| compound | symmetry | case | method | remark | result | observed |
|---|---|---|---|---|---|---|
| AgCu2Al4 | R-3m | on the lattice of AgCu2Sn4 | PBEsol | - | calculated band gap 0.00 eV | - |
| Pb₄SbBr₅ | C2/m | - | PBEsol | doubtful | mean electronic relative permittivity 9.269; long-wavelength refractive index (mean over directions) 3.045 | - |
| CaCoNiGe₂ | I4̄m2 | -2% isotropic strain within the (001) plane | LDA | - | volume 15.1 Å³/atom | - |
| HfAuCuIn | F4̄3m | - | SevenNet-0 (machine-learned potential) | - | volume 18.0 Å³/atom | - |
| La₂NiAl₄Si₂ | I4/mmm | - | PBEsol+SOC | - | density of states within about 0.2 eV of the Fermi level 0.578 states/eV per atom | - |
| Ag8Al | I4/mmm | - | PET-OMat-S (machine-learned potential) | - | formation energy -0.04 eV/atom | - |
| Al2PAs | R3m | - | PET-OMAD-S (machine-learned potential) | without LO-TO splitting | highest zone-center phonon 413 cm-1 | - |
| HfSiC₂ | P6₃mc | - | PBEsol | - | hole mass (harmonic mean over directions) 1.119 m_e | - |
| SnGe2C4Si | Aem2 | - | PBEsol | - | energy relative to the I-4 order 5.261 meV/atom | - |
| Mn₃Pt | Pm3̄n | 120° magnetic order | BLYP | - | magnetic moment 0.00 μB/atom | - |
| Cs3TaO4 | I-42m | - | rSCAN | - | volume 27.6 Å³/atom | - |
| Hf₂FeIr₂NiAl₂ | P4̄m2 | - | r2SCAN | - | volume 14.7 Å³/atom | - |
| Ca₃In₂O₆ | I4/mmm | - | r2SCAN | - | formation energy -2.40 eV/atom | - |
| Nb₂SbO₇F | Cmmm | -3% isotropic strain within the (001) plane | HSE06 | - | electron effective mass 0.67 m_e | - |
| ScAgSe₂ | C2/m | - | optB86b-vdW | - | hole mass (harmonic mean over directions) 0.291 m_e | - |
| D03-ordered Fe₃Al | - | +1% isotropic strain within the (111) plane | SCAN+rVV10 | - | calculated band gap 0.00 eV | unstrained Fe3Al (Fm-3m): band gap = 0 eV (metallic, no gap) |